Q: What does r2SCAN+U give for CuNiF4 [Pc]?
A: The Bader volume averaged over Cu sites is 8.8 Å3, the Bader volume averaged over Ni sites is 8.8 Å3 and the Bader volume averaged over F sites is 12.2 Å3.

Q: What does r2SCAN+rVV10 give for RbSrLaBr6 [P-31c]?
A: The Bader volume averaged over Rb sites is 29.8 Å3, the Bader volume averaged over Sr sites is 19.6 Å3, the Bader volume averaged over La sites is 21.8 Å3 and the Bader volume averaged over Br sites is 46.2 Å3.